First-principles data

Q: What does OFR2 give for Sc5Te8 (scandium telluride) (C2/m)?
A: The mean density of states in a window of roughly ±0.4 eV centred on EF is 0.303 states/eV per atom.